{"compound": "TiBr4(ads) → TiBr3(ads) + Br(ads) on Si-terminated C54-phase TiSi2(111)", "method": "harmonic transition-state theory on RPBE//rev-vdW-DF2", "remark": "the reactant is unbound in this method, so this means little", "log10 of the forward rate constant in s⁻¹ (200 °C)": 10.9, "log10 of the forward rate constant in s⁻¹ (300 °C)": 11.2, "log10 of the forward rate constant in s⁻¹ (400 °C)": 11.4}
{"compound": "the reaction Ru(chd)* → Ru* + chd* on Ru(10-15)", "system": "chd: 1,3-cyclohexadiene", "method": "harmonic transition-state theory on RPBE//rev-vdW-DF2", "log10 of the forward rate constant in s⁻¹ (200 °C)": 7.1, "log10 of the forward rate constant in s⁻¹ (300 °C)": 8.2, "log10 of the forward rate constant in s⁻¹ (400 °C)": 8.9, "log10 of the backward rate constant in s⁻¹ (300 °C, per site at unit coverages)": 7.6}
{"compound": "Al(CH3)2F* → Al(CH3)F* + CH3* on Mo(111)", "method": "harmonic transition-state theory on rev-vdW-DF2", "remark": "this method missed its lab check on barriers; the saddle has no imaginary mode on a rigid slab", "log10 of the forward rate constant in s⁻¹ (200 °C)": 7.5, "log10 of the forward rate constant in s⁻¹ (300 °C)": 8.4, "log10 of the forward rate constant in s⁻¹ (400 °C)": 9.0, "log10 of the backward rate constant in s⁻¹ (300 °C, per site at unit coverages)": 9.2, "log10 of the reaction probability per collision from the gas (300 °C)": 0.0}
{"compound": "the reaction Al(CH3)* + H* → Al* + CH4* on Ni(111)", "method": "harmonic transition-state theory on RPBE//rev-vdW-DF2", "log10 of the forward rate constant in s⁻¹ (200 °C, per site at unit coverages)": -8.3, "log10 of the forward rate constant in s⁻¹ (300 °C, per site at unit coverages)": -4.6, "log10 of the forward rate constant in s⁻¹ (400 °C, per site at unit coverages)": -2.0, "log10 of the backward rate constant in s⁻¹ (300 °C, per site at unit coverages)": 0.2}
{"compound": "Langmuir–Hinshelwood step SiCl* + H* → HCl* + Si* on Si-terminated TaSi2(10-12)", "method": "harmonic transition-state theory on r2SCAN+rVV10//rev-vdW-DF2", "remark": "the same calculation in rev-vdW-DF2 missed its lab check on barriers", "log10 of the forward rate constant in s⁻¹ (200 °C, per site at unit coverages)": -7.9, "log10 of the forward rate constant in s⁻¹ (300 °C, per site at unit coverages)": -4.2, "log10 of the forward rate constant in s⁻¹ (400 °C, per site at unit coverages)": -1.6, "log10 of the backward rate constant in s⁻¹ (300 °C, per site at unit coverages)": 8.1}
{"compound": "RhCl(CO)2* + Zn* → Rh(CO)2* + ZnCl* on Rh(111)", "method": "harmonic transition-state theory on r2SCAN+rVV10//rev-vdW-DF2", "remark": "the same calculation in rev-vdW-DF2 missed its lab check on barriers; close to its periodic image, so may depend on the cell's size; a lower path, on which other bonds change too, may exist; the slab's lower magnetic state isn't used", "log10 of the forward rate constant in s⁻¹ (200 °C, per site at unit coverages)": 7.7, "log10 of the forward rate constant in s⁻¹ (300 °C, per site at unit coverages)": 8.7, "log10 of the forward rate constant in s⁻¹ (400 °C, per site at unit coverages)": 9.4, "log10 of the backward rate constant in s⁻¹ (300 °C, per site at unit coverages)": 7.7}
{"compound": "reaction NbH(Cp)* → Nb(Cp)* + H* on Si-terminated NbSi2(10-12)", "method": "harmonic transition-state theory on r2SCAN+rVV10//rev-vdW-DF2", "remark": "the same calculation in rev-vdW-DF2 missed its lab check on barriers", "log10 of the forward rate constant in s⁻¹ (200 °C)": 7.6, "log10 of the forward rate constant in s⁻¹ (300 °C)": 8.6, "log10 of the forward rate constant in s⁻¹ (400 °C)": 9.3, "log10 of the backward rate constant in s⁻¹ (300 °C, per site at unit coverages)": 7.3}
{"compound": "SiH2F2* dissociation to SiHF2* + H* at the (211) surface of iridium", "method": "harmonic transition-state theory on rev-vdW-DF2", "remark": "this method missed its lab check on barriers; it probably has a faster way to split; the saddle is mainly another motion than the bond's breaking", "log10 of the forward rate constant in s⁻¹ (200 °C)": 11.6, "log10 of the forward rate constant in s⁻¹ (300 °C)": 11.7, "log10 of the forward rate constant in s⁻¹ (400 °C)": 11.8, "log10 of the backward rate constant in s⁻¹ (300 °C, per site at unit coverages)": -3.9, "log10 of the reaction probability per collision from the gas (300 °C)": -0.9}
{"compound": "reaction Co(tmeda)* → Co* + tmeda* on Co/Si-terminated CoSi(100)", "system": "tmeda: tetramethylethylenediamine", "method": "harmonic transition-state theory on r2SCAN+rVV10//rev-vdW-DF2", "remark": "the same calculation in rev-vdW-DF2 missed its lab check on barriers; the energy of spin polarization is rev-vdW-DF2's; may be too high, as its change with spin is borrowed; DFT didn't follow the whole path; the slab's lower magnetic state isn't used", "log10 of the forward rate constant in s⁻¹ (200 °C)": -4.3, "log10 of the forward rate constant in s⁻¹ (300 °C)": -1.4, "log10 of the forward rate constant in s⁻¹ (400 °C)": 0.6, "log10 of the backward rate constant in s⁻¹ (300 °C, per site at unit coverages)": 3.9}
{"compound": "reaction Al(N(CH3)2)2(EtCp)* → Al(N(CH3)2)(EtCp)* + N(CH3)2* on Al/Ir-terminated IrAl(110)", "method": "harmonic transition-state theory on optB88-vdW//rev-vdW-DF2", "remark": "the same calculation in rev-vdW-DF2 missed its lab check on barriers", "log10 of the forward rate constant in s⁻¹ (200 °C)": 1.7, "log10 of the forward rate constant in s⁻¹ (300 °C)": 3.7, "log10 of the forward rate constant in s⁻¹ (400 °C)": 5.1, "log10 of the backward rate constant in s⁻¹ (300 °C, per site at unit coverages)": 3.2, "log10 of the reaction probability per collision from the gas (300 °C)": 0.0}
{"compound": "Cl* + SiH4* → HCl* + SiH3* on Si-terminated tetragonal MoSi2(112)", "method": "harmonic transition-state theory on RPBE//rev-vdW-DF2", "log10 of the forward rate constant in s⁻¹ (200 °C, per site at unit coverages)": -5.3, "log10 of the forward rate constant in s⁻¹ (300 °C, per site at unit coverages)": -2.4, "log10 of the forward rate constant in s⁻¹ (400 °C, per site at unit coverages)": -0.3, "log10 of the backward rate constant in s⁻¹ (300 °C, per site at unit coverages)": 3.3}
{"compound": "surface reaction CH2N(ads) → CH2(ads) + N(ads) on TiN(100) with mixed N/Ti termination", "method": "harmonic transition-state theory on optB88-vdW//rev-vdW-DF2", "remark": "the same calculation in rev-vdW-DF2 missed its lab check on barriers; a much lower path may exist", "log10 of the forward rate constant in s⁻¹ (200 °C)": -16.6, "log10 of the forward rate constant in s⁻¹ (300 °C)": -11.6, "log10 of the forward rate constant in s⁻¹ (400 °C)": -8.1, "log10 of the backward rate constant in s⁻¹ (300 °C, per site at unit coverages)": 7.6}
{"compound": "loss of one Br atom from adsorbed SiH2Br to the surface, forming SiH2* and Br*, on Si-terminated WSi2(112) in the tetragonal phase", "method": "harmonic transition-state theory on optB88-vdW//rev-vdW-DF2", "remark": "the same calculation in rev-vdW-DF2 missed its lab check on barriers", "log10 of the forward rate constant in s⁻¹ (200 °C)": 7.5, "log10 of the forward rate constant in s⁻¹ (300 °C)": 8.4, "log10 of the forward rate constant in s⁻¹ (400 °C)": 8.9, "log10 of the backward rate constant in s⁻¹ (300 °C, per site at unit coverages)": 4.3}
{"compound": "the reaction CH2C* → CHC* + H* on Pt(111)", "method": "harmonic transition-state theory on r2SCAN+rVV10//rev-vdW-DF2", "remark": "the same calculation in rev-vdW-DF2 missed its lab check on barriers", "log10 of the forward rate constant in s⁻¹ (200 °C)": -0.9, "log10 of the forward rate constant in s⁻¹ (300 °C)": 1.6, "log10 of the forward rate constant in s⁻¹ (400 °C)": 3.4, "log10 of the backward rate constant in s⁻¹ (300 °C, per site at unit coverages)": 6.2}
{"compound": "elementary step RhF6* → RhF5* + F* on the Si-terminated (011) surface of MnP-type RhSi (axes b < a < c)", "method": "harmonic transition-state theory on r2SCAN+rVV10//rev-vdW-DF2", "remark": "the same calculation in rev-vdW-DF2 missed its lab check on barriers; it probably has a faster way to split", "log10 of the forward rate constant in s⁻¹ (200 °C)": 11.2, "log10 of the forward rate constant in s⁻¹ (300 °C)": 11.5, "log10 of the forward rate constant in s⁻¹ (400 °C)": 11.7, "log10 of the backward rate constant in s⁻¹ (300 °C, per site at unit coverages)": -14.6, "log10 of the reaction probability per collision from the gas (300 °C)": 0.0}
{"compound": "the reaction CHCN* → CH* + CN* on Al-terminated RuAl(100)", "method": "harmonic transition-state theory on RPBE//rev-vdW-DF2", "log10 of the forward rate constant in s⁻¹ (200 °C)": -10.0, "log10 of the forward rate constant in s⁻¹ (300 °C)": -6.0, "log10 of the forward rate constant in s⁻¹ (400 °C)": -3.2, "log10 of the backward rate constant in s⁻¹ (300 °C, per site at unit coverages)": -0.5}